Calculated properties

Calculations on the gas-phase dissociative ionization e⁻ + ZrCp(NH2)3 → Zr(NH2)3⁺ + Cp + 2 e⁻ with PBE0-D3(BJ)//ωB97X-D3(BJ) (remark: not checked against measurements) yield a thermochemical threshold energy at 0 K of 9.71 eV. With B2GP-PLYP-D3(BJ)//ωB97X-D3(BJ), we obtain for the gas-phase EI fragmentation pathway RuCl(NH₂) + e⁻ → Ru(NH₂) + Cl⁺ + 2e⁻ (remark: not checked against measurements) a thermochemical threshold energy at 0 K of 16.96 eV. Calculations on the electron-attachment-induced fragmentation of vapor-phase WF₂Cl₃ into WFCl₃⁻ and neutral F with B2GP-PLYP-D3(BJ)//ωB97X-D3(BJ) (remark: not checked against measurements) yield a thermochemical threshold energy at 0 K of 2.44 eV. Calculations on the gas-phase EI fragmentation pathway GeCl₂(NH₂)₂ + e⁻ → GeCl(NH₂)₂ + Cl⁺ + 2e⁻ with ωB97M-V//ωB97X-D3(BJ) (remark: not checked against measurements) yield a thermochemical threshold energy at 0 K of 17.10 eV.